{"formula": "Ga6PAs2Sb3", "sg": "P1, No. 1", "case": "Si_Sb (site 3 of 3), 1 in 6", "xc": "optB88-vdW", "remark": "doubtful: it includes the strain energy of another functional's geometry", "substitutional energy [eV]": 0.46}
{"formula": "VRh2Ga", "sg": "I4/mmm, No. 139", "case": "(100) surface plane, 7.8 Å film", "xc": "HISS", "remark": "doubtful", "work function φ [eV]": 4.39}
{"formula": "MnGaGe", "sg": "P4/nmm, No. 129", "case": "Sn_Ga, 1 in 8", "xc": "GGA-PBEsol", "substitutional energy [eV]": 0.82}
{"formula": "Ta3In2Se6", "sg": "C2, No. 5", "case": "neutral Ta_Se, 33-atom cell", "xc": "GGA-PBEsol", "avg. 1NN radial relaxation around the defect (+ outward, − inward) [Å]": -0.041, "largest displacement of a host atom [Å]": 0.668}
{"formula": "Sc2IrO6", "sg": "P42/mnm, No. 136", "case": "(001) surface plane, 4.7 Å film", "xc": "HSE06", "theoretical electronic band gap [eV]": 0.00}
{"formula": "PbTe3", "sg": "P4/nmm, No. 129", "case": "(100) surface plane, 13.4 Å film", "xc": "optPBE-vdW", "work function φ [eV]": 4.67}
{"formula": "CaY2Au2CuIn3", "sg": "Amm2, No. 38", "xc": "r2SCAN+SOC", "remark": "doubtful: it includes the strain energy of another functional's geometry", "E_f [eV atom⁻¹]": -0.76}
{"formula": "RhCoRu2Ni2", "sg": "Cm, No. 8", "xc": "r²SCAN", "theoretical electronic band gap [eV]": 0.00}
{"formula": "LaIn", "case": "(110)-oriented film, about 14 Å thick", "xc": "HSE06", "theoretical electronic band gap [eV]": 0.00}
{"formula": "UBiTe", "sg": "P4/nmm", "case": "(100) surface, 4.3 Å film", "xc": "PBEsol+D4", "net magnetization [μ_B/atom]": 0.98}
{"formula": "TiZr2TaSe8", "sg": "C2/m, No. 12", "case": "neutral V_Se (site 4 of 4), 24-atom cell", "xc": "MS-PBEl", "electronic density of states near the Fermi level (within about 0.4 eV) [states/eV per atom]": 0.514}
{"formula": "Y8Zn2In", "sg": "C2/m", "xc": "GGA-PBEsol", "cell volume per atom [Å³/atom]": 26.6}
{"formula": "TaNb9", "sg": "P4/mmm", "case": "(101) surface, 12.8 Å film", "xc": "r2SCAN+D3(BJ)", "specific surface energy [J m-2]": 2.99}
{"formula": "CsBr2", "sg": "I4/mmm", "case": "(110) surface, 3.4 Å film", "xc": "MS1", "theoretical direct band gap [eV]": 2.902}
{"formula": "LiMnSb", "sg": "P4/nmm, No. 129", "case": "neutral Mn_Sb, 24-atom cell", "xc": "r²SCAN", "avg. 1NN radial relaxation around the defect (+ outward, − inward) [Å]": -0.033, "largest displacement of a host atom [Å]": 0.224}
{"formula": "SnSb3", "sg": "R-3m, No. 166", "xc": "HISS+SOC", "theoretical electronic band gap [eV]": 0.00}
{"formula": "ZrS2Br2", "sg": "P-1", "case": "sheet, 1 layer", "xc": "r2SCAN+D3(BJ)", "mean nearest-neighbour distance [Å]": 2.430, "geometric thickness (center to center of the outermost atoms) [Å]": 3.971, "unit-cell edge length a [Å]": 6.761, "unit cell dimension b [Å]": 12.07}
{"formula": "NiCu2Al", "sg": "R3m, No. 160", "case": "(11-20) surface plane, 5.2 Å film", "xc": "HSE06", "theoretical electronic band gap [eV]": 0.00}
{"formula": "HfV8Mo3", "sg": "P3m1", "case": "Mn substituting for V (site 4 of 4), 1 in 24", "xc": "r2SCAN+rVV10", "electronic density of states near the Fermi level (within about 0.4 eV) [states/eV per atom]": 0.733}
{"formula": "Co2Ni3Al2", "sg": "C2/m", "xc": "PET-OMat-S (machine-learned potential)", "cell volume per atom [Å³/atom]": 11.5}
{"formula": "Zr3CN", "sg": "R3m, No. 160", "case": "neutral V_Zr (next to 3 C and 3 N), 35-atom cell, from the pure elements", "xc": "r²SCAN", "defect formation energy [eV]": 5.55}
{"formula": "BaBAsO5", "sg": "P3121, No. 152", "case": "neutral B_i, 24-atom cell, from the pure elements", "xc": "r²SCAN", "defect formation energy [eV]": 0.06}
{"formula": "PtNiO2", "sg": "R-3m, No. 166", "case": "(11-20) surface plane, 5.7 Å film", "xc": "r²SCAN", "remark": "not the ground state", "net magnetization [μ_B/atom]": 0.23}
{"formula": "B2 ScAu", "measured": "a = 3.37 Å (CsCl type, 298 K)", "xc": "r²SCAN", "unit-cell edge length a [Å]": 3.384}